With rev-vdW-DF2, we obtain for the dissociation of adsorbed NH3 into adsorbed NH2 and H on CH2CHCHCH2-precovered Mo(110) (1.8 CH2CHCHCH2 per nm²) (1.12 nm² surface supercell) (remark: this method missed its lab check on clean surfaces' barriers; the layer has a lower arrangement that the search missed; any barrier to entering the layer is left out) an energy of the transition state relative to the gas-phase reactant of -0.24 eV.

With r2SCAN+rVV10//rev-vdW-DF2, we obtain for the reaction Rh(cod)(Cp)* → Rh(cod)* + (Cp)* on Rh(111) precovered with 1.3 (Cp) per nm² (1.57 nm² cell, cod: 1,5-cyclooctadiene) (remark: the same calculation in rev-vdW-DF2 missed its lab check on clean surfaces' barriers; the path may rise further; any barrier to entering the layer is left out; only an estimate, as no saddle converged; the slab's lower magnetic state isn't used) an energy of the transition state relative to the gas-phase reactant of -0.93 eV.

With optB88-vdW//rev-vdW-DF2, we obtain for (CH3)3CNH2* → CH3C(CH2)(CH3)NH2* + H* on Ir(111) precovered with 6.8 Cl/nm² (1.03 nm² surface supercell) (remark: the same calculation in rev-vdW-DF2 missed its lab check on clean surfaces' barriers; any barrier to entering the layer is left out) an energy of the transition state relative to the gas-phase reactant of -0.85 eV.

Calculations on the reaction Ru(Me-amd)2(CO)2* → Ru(Me-amd)(CO)2* + Me-amd* on Ru(10-15) precovered with 10.6 B per nm² (1.69 nm² cell, Me-amd: N,N'-dimethylacetamidinate) with r2SCAN+rVV10//rev-vdW-DF2 (remark: the same calculation in rev-vdW-DF2 missed its lab check on clean surfaces' barriers; the surface itself rearranges; the search may have missed a lower arrangement of the layer; only an estimate, as no saddle converged) yield an energy of the transition state relative to the gas-phase reactant of -3.50 eV.